First-principles data

Q: What does DD-r2SCAN give for nitrogen at an interstitial site in m-ZrO₂ (net spin moment: 0 μB for charge -1, 1 μB for charge -2) (remark: a lower electronic state was found; one charge is never the lowest (negative U); one vibration describes it poorly; the carrier changes its orbital on the way; the host also self-traps holes; from an extrapolated curve; such barriers missed their lab check, and real ones can be far lower)?
A: The Marcus barrier for hole capture in charge state -2 is 0.17 eV.